compound	symmetry	method	remark	E_f [eV atom⁻¹]	experimental value
Sn2CdCaP4	I-4	PBEsol	-	-0.2	-
PbSn4Si3	R3m	BEEF-vdW	-	0.3	-
KCsS	P42/mmc	LDA	-	-1.1	-
Rb2Ag2SeTe	P-6m2	LDA	-	-0.6	-
GaS	R3m	PET-OMat-S (machine-learned potential)	doubtful: it includes the strain energy of another functional's geometry	-0.6	GaS (P63/mmc): formation enthalpy -194.1 kJ/mol (298 K)
Ga2ZnPdLa	I-4m2	r²SCAN+D3(BJ)-ATM	-	-0.7	-
Li6PO5F	F-43m	RPA@r²SCAN	-	-2.4	-
TiZrS4	Imma	r2SCAN	-	-1.7	-
InTi2	P63/mmc	r2SCAN	-	-0.2	-
GaB3P3Sb	Cm	PET-OMat-S (machine-learned potential)	-	-0.1	-
FeSr2H6	Fm-3m	r2SCAN	-	-0.6	-
2H-AlCuO2	P63/mmc	revTPSS	doubtful: it includes the strain energy of another functional's geometry	-2.1	-
RhLiRb2Br6	P-3m1	SCAN	doubtful: it includes the strain energy of another functional's geometry	-1.5	-
Sc2ZrMg	Pmmm	PET-OMat-S (machine-learned potential)	-	0.0	-
NiNbGe	P4/nmm	HSE06	doubtful: it includes the strain energy of another functional's geometry	-0.5	-
FeY3Sb	Pm-3m	optB88-vdW	-	-0.3	-
CdCu2SiS4	I-42m	SCAN	doubtful: it includes the strain energy of another functional's geometry	-0.6	-
Zn2ZrSc	Fm-3m	MACE-MPA-0 (machine-learned potential)	-	-0.3	-
SnPt2TiCa	I-4m2	LDA	-	-0.8	-
CaHN	I4mm	RPA@r²SCAN	-	-0.8	-
VTaGe2Si2	Amm2	mBEEF	-	-0.2	-
Ga2CuLiSeS3	Cm	TM	doubtful: it includes the strain energy of another functional's geometry	-0.8	-
Ti3Rh3Ni2B	P-62m	PBEsol	-	-0.7	-
CuRuHf2	Fm-3m	r2SCAN	-	-0.4	-